First-principles data

At the DFT-r2SCAN level, beta-ZrSi (Cmcm) (r2SCAN structure, axes c < a < b) shows a ballistic conductance per area (across the (001) plane) of 0.346 ×10¹⁵ S/m², a ballistic conductance per area (across the (100) plane) of 0.306 ×10¹⁵ S/m², a ballistic conductance per area (across the (010) plane) of 0.299 ×10¹⁵ S/m², a ballistic conductance per area (across the (110) plane) of 0.312 ×10¹⁵ S/m², a ballistic conductance per area (across the (101) plane) of 0.305 ×10¹⁵ S/m² and a ballistic conductance per area (across the (011) plane) of 0.349 ×10¹⁵ S/m².
At the r²SCAN+SOC level, Pb (Fm-3m) (remark: not checked against measurements; the lattice has imaginary phonons at 295 K in one or more functionals) shows a ballistic conductance per area (across the (001) plane) of 0.912 ×10¹⁵ S/m², a ballistic conductance per area (across the (110) plane) of 0.824 ×10¹⁵ S/m², a ballistic conductance per area (across the (111) plane) of 0.870 ×10¹⁵ S/m² and a ballistic conductance per area (mean over all planes) of 0.869 ×10¹⁵ S/m².
At the DFT-HSE06 level, B2 TiRh (Pm-3m) (remark: not checked against measurements; the lattice has imaginary phonons at 295 K in one or more functionals; this method has a lower state, which isn't used) shows a ballistic conductance per area (across the (001) plane) of 1.31 ×10¹⁵ S/m², a ballistic conductance per area (across the (110) plane) of 1.34 ×10¹⁵ S/m², a ballistic conductance per area (across the (111) plane) of 1.36 ×10¹⁵ S/m² and a ballistic conductance per area (mean over all planes) of 1.34 ×10¹⁵ S/m².
At the DFT-HSE06 level, rhombohedral Hf₂Be₁₇ (R3̄m) (structure optimized with r2SCAN) shows a ballistic conductance per area (across the (0001) plane) of 0.399 ×10¹⁵ S/m², a ballistic conductance per area (across the (10-10) plane) of 0.410 ×10¹⁵ S/m², a ballistic conductance per area (across the (11-20) plane) of 0.401 ×10¹⁵ S/m² and a ballistic conductance per area (across the (10-11) plane) of 0.410 ×10¹⁵ S/m².
At the LAK level, BaCu2P4 (Fddd) (r2SCAN structure, axes a < b < c) shows a ballistic conductance per area (across the (111) plane) of 0.0501 ×10¹⁵ S/m².
According to DFT-HSE06, tetragonal SrNiSi₃ (I4mm) (structure optimized with r2SCAN) has a ballistic conductance per area (across the (001) plane) of 0.341 ×10¹⁵ S/m², a ballistic conductance per area (across the (100) plane) of 0.527 ×10¹⁵ S/m², a ballistic conductance per area (across the (110) plane) of 0.544 ×10¹⁵ S/m², a ballistic conductance per area (across the (101) plane) of 0.513 ×10¹⁵ S/m² and a ballistic conductance per area (across the (111) plane) of 0.535 ×10¹⁵ S/m².
According to DFT-HSE06, B2 CaCd (structure optimized with r2SCAN) has a ballistic conductance per area (across the (001) plane) of 0.625 ×10¹⁵ S/m², a ballistic conductance per area (across the (110) plane) of 0.738 ×10¹⁵ S/m² and a ballistic conductance per area (across the (111) plane) of 0.795 ×10¹⁵ S/m².
According to DFT-HSE06, tetragonal LaAuBi₂ (P4/nmm) (structure optimized with r2SCAN) (remark: without dispersion, so weakly bound layers or chains may lie too far apart) has a ballistic conductance per area (across the (001) plane) of 0.222 ×10¹⁵ S/m², a ballistic conductance per area (across the (100) plane) of 0.404 ×10¹⁵ S/m², a ballistic conductance per area (across the (110) plane) of 0.359 ×10¹⁵ S/m², a ballistic conductance per area (across the (101) plane) of 0.387 ×10¹⁵ S/m² and a ballistic conductance per area (across the (111) plane) of 0.351 ×10¹⁵ S/m².
At the LAK level, cubic LiPtIn₂ (Fm3̄m) (structure optimized with r2SCAN) shows a ballistic conductance per area (across the (001) plane) of 0.630 ×10¹⁵ S/m², a ballistic conductance per area (across the (110) plane) of 0.611 ×10¹⁵ S/m² and a ballistic conductance per area (across the (111) plane) of 0.643 ×10¹⁵ S/m².
According to DFT-HSE06, orthorhombic LuNiGa₄ (Cmcm) (at the r2SCAN equilibrium geometry, lattice constants ordered a < c < b) has a ballistic conductance per area (across the (111) plane) of 0.538 ×10¹⁵ S/m².
According to DFT-HSE06, rhombohedral Sr₃Ag₂ (R3̄) (structure optimized with r2SCAN) has a ballistic conductance per area (across the (0001) plane) of 0.280 ×10¹⁵ S/m², a ballistic conductance per area (across the (10-10) plane) of 0.231 ×10¹⁵ S/m², a ballistic conductance per area (across the (11-20) plane) of 0.233 ×10¹⁵ S/m² and a ballistic conductance per area (across the (10-11) plane) of 0.244 ×10¹⁵ S/m².
At the r²SCAN+SOC level, orthorhombic PtSi (Pnma) (remark: not checked against measurements; the lattice has imaginary phonons at 295 K in one or more functionals) shows a ballistic conductance per area (across the (001) plane) of 0.393 ×10¹⁵ S/m², a ballistic conductance per area (across the (100) plane) of 0.450 ×10¹⁵ S/m², a ballistic conductance per area (across the (010) plane) of 0.400 ×10¹⁵ S/m², a ballistic conductance per area (across the (110) plane) of 0.423 ×10¹⁵ S/m², a ballistic conductance per area (across the (101) plane) of 0.449 ×10¹⁵ S/m² and a ballistic conductance per area (across the (011) plane) of 0.416 ×10¹⁵ S/m².
At the DFT-r2SCAN level, ScAu2 (I4/mmm) (r2SCAN structure) shows a ballistic conductance per area (across the (001) plane) of 0.415 ×10¹⁵ S/m², a ballistic conductance per area (across the (100) plane) of 0.446 ×10¹⁵ S/m², a ballistic conductance per area (across the (110) plane) of 0.487 ×10¹⁵ S/m², a ballistic conductance per area (across the (101) plane) of 0.458 ×10¹⁵ S/m² and a ballistic conductance per area (across the (111) plane) of 0.479 ×10¹⁵ S/m².
According to r²SCAN+SOC, AgMo6S8 (R-3) (r2SCAN structure) has a ballistic conductance per area (across the (0001) plane) of 0.233 ×10¹⁵ S/m², a ballistic conductance per area (across the (10-10) plane) of 0.196 ×10¹⁵ S/m², a ballistic conductance per area (across the (11-20) plane) of 0.196 ×10¹⁵ S/m² and a ballistic conductance per area (across the (10-11) plane) of 0.204 ×10¹⁵ S/m².
At the LAK level, NbReSi (Ima2) (r2SCAN structure, axes c < a < b) shows a ballistic conductance per area (across the (111) plane) of 0.187 ×10¹⁵ S/m².
At the LAK level, LaPdP (P63/mmc) (r2SCAN structure) shows a ballistic conductance per area (across the (0001) plane) of 0.0511 ×10¹⁵ S/m², a ballistic conductance per area (across the (10-10) plane) of 0.107 ×10¹⁵ S/m², a ballistic conductance per area (across the (11-20) plane) of 0.106 ×10¹⁵ S/m² and a ballistic conductance per area (across the (10-11) plane) of 0.0999 ×10¹⁵ S/m².